Calculated properties

Crystal & Method & Hirshfeld charge on the Ir in the product [e] & Hirshfeld charge on the Si in the product [e] \\
\hline
the gas-phase insertion IrH(CO)4 + SiF2 → Ir(SiHF2)(CO)4 & ωB97X-D3(BJ) & -0.03 & 0.35 \\